## TaMgN2 (R-3m)
HSEsol+SOC results
calculated E_gap: 0.00 eV

## Ti4Ta4SeS3 (I4mm)
r2SCAN+D3(BJ)-ATM results
average volume per atom: 17.2 Å^3/atom

## V2Ni2GeSi (P4mm)
MACE-MPA-0 (machine-learned potential) results
ΔE_f: -0.43 eV/atom

## AlGaZr (Pmma)
HSE06 hybrid DFT results
DOS within ~0.2 eV of E_F: 0.325 states/eV per atom

## Hg3S2Se (C2)
r2SCAN+D3(BJ) results
calculated E_gap: 1.41 eV

## Au2K3CsAs2 (Pm)
r2SCAN50 results
calculated E_gap: 3.45 eV

## Zn3Be2S4Se (I-4m2), sheared by +2.4% between the [100] and [001] axes
DFT (PBEsol) results
wavenumber of the lowest-lying optical phonon at the Brillouin zone centre (negative if imaginary): 71.96 1/cm
ε_∞ (isotropic average): 5.972
static refractive index n(0) averaged over directions: 2.444

## Ag3Pt3Mo2 (Amm2)
AM05 results
remark: doubtful: it includes the strain energy of another functional's geometry
ΔE_f: 0.23 eV/atom